Computed values

[DFT (LDA)] (11-20) InAl3N2As2 surface (space group P3m1), 3.6 Å film: E_vac − E_CBM = 3.72 eV